First-principles data

| Compound | Symmetry | System | Functional | Remark | Result |
|---|---|---|---|---|---|
| IrN₃Sr₃ | P6₃/m | - | LDA | - | density of states within about 0.4 eV of the Fermi energy 0.627 states/eV per atom |
| ordered Si₀.₅Sn₀.₅ | Cm | substitutional Ga impurity at the Sn site (GaSn) (next to 4 Si), 6.25% Ga doping | BLYP | - | density of states within about 0.4 eV of the Fermi energy 0.124 states/eV per atom |
| C₄SiTiW₂ | P3m1 | substitutional Ge impurity at the C site (GeC) (next to 4 W), substitution level 1/16 | SG4 | doubtful: the average over energy may be far from the value at the Fermi level itself, and can even change the other way | density of states within about 0.4 eV of the Fermi energy 0.466 states/eV per atom |
| Cu4O3 | I41/amd | Cl substituting for O (site 1 of 2), 1 in 12 | PBEsol | doubtful: it relaxed to a cell whose proportions differ from the given one's by over 8% | density of states within about 0.4 eV of the Fermi energy 0.489 states/eV per atom; degree of spin polarisation around EF -6.12 %; total magnetic moment per cell 0.796 μ_B; maximum local spin moment 0.138 μ_B |
| Ge₁₁Sn | Pmm2 | - | r²SCAN+rVV10 | - | density of states within about 0.4 eV of the Fermi energy 0.030 states/eV per atom |
| Al₂CuYb | C2/m | neutral Al-site vacancy (VAl), supercell size: 36 atoms | PBEsol | doubtful: the average over energy may be far from the value at the Fermi level itself, and can even change the other way | density of states within about 0.4 eV of the Fermi energy 2.686 states/eV per atom |
| Si₂Ta₃ | P4/mbm | neutral Ta antisite on the Si site (TaSi), supercell size: 30 atoms | HISS | - | density of states within about 0.4 eV of the Fermi energy 0.374 states/eV per atom |
| La4CSe3 | P2/c | - | BLYP | - | density of states within about 0.4 eV of the Fermi energy 0.417 states/eV per atom |
| BiPt₂Se₃ | R-3m | substitutional Pb impurity at the Bi site (PbBi), substitution level 1/4 | r2SCAN | - | density of states within about 0.4 eV of the Fermi energy 0.407 states/eV per atom |
| As₂S₃Sc₆Se | C2 | - | BEEF-vdW | - | density of states within about 0.4 eV of the Fermi energy 0.490 states/eV per atom; excess enthalpy over a mechanical mixture of Immm Sc₃AsSe₂ and Immm Sc₃AsS₂ 1.713 meV/atom |
| CN₇Nb₃Ti₅ | Cm | substitutional Bi impurity at the Ti site (BiTi) (site 3 of 4), substitution level 1/10 | HSE06 | - | density of states within about 0.4 eV of the Fermi energy 0.293 states/eV per atom |
| Al₂C₃Ti₅ | R-3m | substitutional Pd impurity at the Al site (PdAl), substitution level 1/8 | HSE06 | - | density of states within about 0.4 eV of the Fermi energy 0.321 states/eV per atom |
| delta-Sb₂Te | - | substitutional Cd impurity at the Sb site (CdSb) (site 3 of 3), substitution level 1/24 | r²SCAN+rVV10 | - | density of states within about 0.4 eV of the Fermi energy 0.223 states/eV per atom |
| GaSi₂Ti₅ | I4/mcm | neutral Ti-site vacancy (VTi) (11-fold site), supercell size: 32 atoms | HSE06 | - | density of states within about 0.4 eV of the Fermi energy 0.767 states/eV per atom |
| Mo₂NbSe₈W | Cm | neutral Se-site vacancy (VSe) (site 2 of 8), supercell size: 24 atoms | GFN1-xTB (tight binding) | doubtful: the cells may differ in a second way, such as a distortion that only some of them made, so their differences needn't come from the stated change | density of states within about 0.4 eV of the Fermi energy 0.494 states/eV per atom |
| As₃Ir₄La₂Mn | P-4m2 | substitutional Ge impurity at the As site (GeAs) (4-fold site), substitution level 1/9 | r2SCAN | not the ground state | density of states within about 0.4 eV of the Fermi energy 0.477 states/eV per atom; degree of spin polarisation around EF -11.73 %; total magnetic moment per cell 12.23 μ_B; maximum local spin moment 3.854 μ_B |
| hexagonal SnTi₃ | - | substitutional Ni impurity at the Sn site (NiSn), substitution level 1/6 | HSE06 | - | density of states within about 0.4 eV of the Fermi energy 0.663 states/eV per atom |
| Y2Rh5P2 | P4/mmm | - | HSE06 | - | density of states within about 0.4 eV of the Fermi energy 0.333 states/eV per atom |
| C₈Ta₅Ti₃ | R3m | substitutional Nb impurity at the Ta site (NbTa) (site 3 of 5), 6.67% Nb doping | PBEsol | - | density of states within about 0.4 eV of the Fermi energy 0.288 states/eV per atom |
| TiW₇ | Im-3m | - | r²SCAN+SOC | - | density of states within about 0.4 eV of the Fermi energy 0.418 states/eV per atom |
| Cr₃GaN | R-3m | substitutional Hg impurity at the Ga site (HgGa), substitution level 1/7 | HISS | doubtful: the cell isn't fully relaxed | density of states within about 0.4 eV of the Fermi energy 0.488 states/eV per atom |
| Ba₂EuO₆Ta | I4/m | substitutional S impurity at the O site (SO) (6-fold site), substitution level 1/18 | PBEsol | - | density of states within about 0.4 eV of the Fermi energy 0.661 states/eV per atom; degree of spin polarisation around EF 99.58 %; total magnetic moment per cell 18 μ_B; maximum local spin moment 6.065 μ_B |
| BiMg₈ | I4/mmm | neutral Mg-site vacancy (VMg) (next to 2 Bi and 10 Mg), supercell size: 72 atoms | PBEsol | doubtful | density of states within about 0.4 eV of the Fermi energy 0.405 states/eV per atom |
| Heusler Co₂GaMn | Fm-3m | substitutional vanadium impurity at the Co site, substitution level 1/16 | r2SCAN | doubtful | density of states within about 0.4 eV of the Fermi energy 0.804 states/eV per atom; degree of spin polarisation around EF -1.97 %; total magnetic moment per cell 32.79 μ_B; maximum local spin moment 3.057 μ_B |
| AgCa₃Mg₂ | P4/mmm | - | r2SCAN | - | density of states within about 0.4 eV of the Fermi energy 0.706 states/eV per atom |
| MoPt₃ | P6₃/mmc | - | r2SCAN | - | density of states within about 0.4 eV of the Fermi energy 0.736 states/eV per atom |
| Pd9Cu2Bi | P4/mmm | Ni substituting for Pd (site 2 of 4), 1 in 18 | PBEsol | - | density of states within about 0.4 eV of the Fermi energy 0.876 states/eV per atom; degree of spin polarisation around EF -10.15 %; total magnetic moment per cell 1.613 μ_B; maximum local spin moment 0.727 μ_B |
| CaCuIn | P31m | - | LDA | - | density of states within about 0.4 eV of the Fermi energy 0.571 states/eV per atom |
| Al₁₂W | Im-3 | substitutional Be impurity at the Al site (BeAl), 4.17% Be doping | v2-sregTM | - | density of states within about 0.4 eV of the Fermi energy 0.379 states/eV per atom |
| Ga₃Mg | I4/mmm | substitutional Li impurity at the Ga site (LiGa) (site 1 of 2), 16.7% Li doping | r²SCAN-L | - | density of states within about 0.4 eV of the Fermi energy 0.355 states/eV per atom |
| Bi2O2Te | I4/mmm | Ru substituting for Bi, 1 in 10 | PBEsol | - | density of states within about 0.4 eV of the Fermi energy 0.201 states/eV per atom; degree of spin polarisation around EF 13.31 %; total magnetic moment per cell 0.995 μ_B; maximum local spin moment 0.719 μ_B |
| A15 GeMo₃ | - | - | vdW-DF3-opt2 | - | density of states within about 0.4 eV of the Fermi energy 0.514 states/eV per atom |